DFT results

Crystal, Case, Method, Average in-plane Young's modulus of the sheet [N/m]
Si5C3, sheet, CHGNet 0.3.0 (machine-learned potential), 62.19